DFT results

According to PBEsol+D3, the (112̄0) surface plane of MgSiN₂ in P3m1, no. 156 (d_slab = 9.3 Å) has an E_vac − E_CBM of 3.1 eV.
At the DFT-PBE level, Mg2Cd4ZnHgTe8 in Imm2 shows an average distance from Hg to its 4 nearest neighbors of 2.871 angstrom.
At the DFT-PBEsol level, a neutral Ga interstitial in ordered In₀.₅Ga₀.₅P₀.₅As₀.₅ in P1, no. 1 (cell size N_atoms = 24) shows a greatest distance moved by any host atom of 0.179 angstrom.
At the DFT-PBEsol level, a neutral O interstitial in luzonite-type Ga₀.₇₅In₀.₂₅P in P4̄3m, no. 215 (32-atom supercell, elemental reference states) shows an E_form of -1.4 eV.
According to BLYP, the (110) surface plane of beta-GaN (d_slab = 6.4 Å) has an E_vac − E_CBM of 4.1 eV. Experimentally, GaN (P63mc) has an electron affinity of 4.1 eV.
At the DFT-PBEsol level, LuScSi₂O₇ in C2, no. 5 shows a cell length a of 6.616 angstrom, a cell parameter along the b axis of 8.630 angstrom and a unit-cell parameter c of 4.700 angstrom.
At the MACE-MPA-0+D3(BJ) (machine-learned potential) level, NaLiTa2O6 in R3 shows a c44 of 78.30 GPa, a maximum zone-centre phonon frequency ω_max of the modelled cell of 931.9 cm-1, a Voigt-Reuss-Hill Poisson ratio ν_VRH of 0.238, an aggregate compressional wave velocity V_P of 5.688 km/s, a S-wave velocity of the polycrystalline material of 3.336 km/s and a θ_D from elastic constants of 489.2 K.
At the DFT-PBEsol level, the (11-20) surface of Fe2Ni2AsP in R-3m (3.7 Å film) shows a vacuum work function of 4.6 eV.
According to PW91, LiSbSe₂ in P2₁/m, no. 11 has a volume of 25 Å^3/atom.
According to LDA (VWN), ordered PbTe₀.₇₅S₀.₂₅ in Pm3̄m, no. 221 (remark: doubtful: it includes the strain energy of another functional's geometry) has a ΔH_mix relative to PbS (Fm3̄m) and PbTe (Fm3̄m) of 59.85 meV/atom.
According to PET-OMat-S+D3(BJ) (machine-learned potential), a free-standing 2D crystal of ordered Hf₀.₅Zr₀.₅NCl in C2/m, no. 12 (layer count 2) has a cleavage energy of 0.3 J/m2.
At the WC level, the (001) surface plane of rock-salt YBi in Fm3̄m, no. 225 (d_slab = 18.7 Å) shows a density of states within about 0.2 eV of the Fermi energy of 0.132 states/eV per atom.